We ran r²SCAN+D3(BJ)-ATM on In3ZnAg3 [P63/mmc, #194] and found that its cell volume per atom is 20 Å3/atom.

When a molybdenum-for-niobium substitution (Mo_Nb) (next to 2 As and 4 P) in Nb3TaAs2P2 [P1, #1] (1 in 9) is calculated with SCAN (remark: doubtful: it includes the strain energy of another functional's geometry), the substitution energy is 1.0 eV.

We ran GAM on an arsenic-for-tungsten substitution (As_W) (5-fold site) in triclinic W2La2O9 (1 in 4) (remark: doubtful: it includes the strain energy of another functional's geometry) and found that its substitution energy is 4.0 eV.

When the (11-20) surface of CdHg2ZnS4 [P3m1] (8.1 Å film) is calculated with HSE06, the specific surface energy is 0.2 J m-2.